Formula; Space group; Functional; Result
Sc-Cu-Ag compound Sc2CuAg; #123; r2SCAN; "electric field gradient V_zz at Sc 0.10 ×10²¹ V/m²; EFG asymmetry parameter η at the Sc site 0.00; absolute value of the nuclear quadrupole coupling constant of scandium 0.514 MHz; highest Sc NQR frequency 0.110 MHz; electric field gradient V_zz at Cu 0.75 ×10²¹ V/m²; EFG asymmetry parameter η at the Cu site 0.00"
NiSnSb; Pmn21; r2SCAN; "electric field gradient V_zz at Sb -12.8 ×10²¹ V/m²; EFG asymmetry parameter η at the Sb site 0.36; absolute value of the nuclear quadrupole coupling constant of antimony 168 MHz; highest Sb NQR frequency 49.3 MHz"
Gd1 I3 O9; #14; r2SCAN; "electric field gradient V_zz at Gd -9.83 ×10²¹ V/m²; EFG asymmetry parameter η at the Gd site 0.93; absolute value of the nuclear quadrupole coupling constant of gadolinium 302 MHz; highest Gd NQR frequency 172 MHz"
Ag-Zn compound Ag4Zn; #71; r2SCAN; "electric field gradient V_zz at Zn -0.54 ×10²¹ V/m²; EFG asymmetry parameter η at the Zn site 0.89; absolute value of the nuclear quadrupole coupling constant of zinc 1.59 MHz; highest Zn NQR frequency 0.429 MHz"
calcium hafnium tantalum nitride Ca2HfTaN4; #10; r2SCAN; "electric field gradient V_zz at Hf 5.85 ×10²¹ V/m²; EFG asymmetry parameter η at the Hf site 0.29; absolute value of the nuclear quadrupole coupling constant of hafnium 477 MHz; highest Hf NQR frequency 101 MHz; electric field gradient V_zz at Ta -6.74 ×10²¹ V/m²; EFG asymmetry parameter η at the Ta site 0.15"
YPt6Cu; P4/mmm; r2SCAN; "electric field gradient V_zz at Y -1.50 ×10²¹ V/m²; EFG asymmetry parameter η at the Y site 0.00; electric field gradient V_zz at Cu 0.49 ×10²¹ V/m²; EFG asymmetry parameter η at the Cu site 0.00; absolute value of the nuclear quadrupole coupling constant of copper 2.58 MHz; highest Cu NQR frequency 1.29 MHz"
TlInGeCl6; P312; r2SCAN+rVV10; "electric field gradient V_zz at Tl -2.61 ×10²¹ V/m²; EFG asymmetry parameter η at the Tl site 0.00; electric field gradient V_zz at In -0.28 ×10²¹ V/m²; EFG asymmetry parameter η at the In site 0.00; absolute value of the nuclear quadrupole coupling constant of indium 5.26 MHz; highest In NQR frequency 0.877 MHz"
rhodium nickel antimonide Rh2NiSb; #139; r2SCAN; "electric field gradient V_zz at Rh 2.96 ×10²¹ V/m²; EFG asymmetry parameter η at the Rh site 0.11; electric field gradient V_zz at Ni -2.69 ×10²¹ V/m²; EFG asymmetry parameter η at the Ni site 0.50; absolute value of the nuclear quadrupole coupling constant of nickel 10.5 MHz; highest Ni NQR frequency 5.48 MHz"
Cl2 I1 La1; #11; r2SCAN+rVV10; "electric field gradient V_zz at La 3.61 ×10²¹ V/m²; EFG asymmetry parameter η at the La site 0.69; absolute value of the nuclear quadrupole coupling constant of lanthanum 18.0 MHz; highest La NQR frequency 3.66 MHz; electric field gradient V_zz at I -8.19 ×10²¹ V/m²; EFG asymmetry parameter η at the I site 0.94"
lithium silver protactinium oxide LiAgPa2O6; #146; r2SCAN; "electric field gradient V_zz at Li 0.136 ×10²¹ V/m²; EFG asymmetry parameter η at the Li site 0.00; absolute value of the nuclear quadrupole coupling constant of lithium 0.132 MHz; highest Li NQR frequency 0.066 MHz; electric field gradient V_zz at Ag 15.3 ×10²¹ V/m²; EFG asymmetry parameter η at the Ag site 0.00"
scandium nickel germanide ScNi2Ge3; #139; r2SCAN; "electric field gradient V_zz at Sc 0.31 ×10²¹ V/m²; EFG asymmetry parameter η at the Sc site 0.00; absolute value of the nuclear quadrupole coupling constant of scandium 1.63 MHz; highest Sc NQR frequency 0.349 MHz"
Al1 P1 S4; #2; r2SCAN+rVV10; "electric field gradient V_zz at Al -1.16 ×10²¹ V/m²; EFG asymmetry parameter η at the Al site 0.69; absolute value of the nuclear quadrupole coupling constant of aluminum 4.13 MHz; highest Al NQR frequency 1.15 MHz; electric field gradient V_zz at P -2.87 ×10²¹ V/m²; EFG asymmetry parameter η at the P site 0.58"